DFT results

Crystal  System  Functional  Average Cu 2p3/2 binding energy in the initial-state approximation [eV]  Range of initial-state Cu 2p3/2 binding energies across sites [eV]
orthorhombic copper cadmium germanium selenide  element: Cu  r2SCAN, initial state alone  931.38  0.00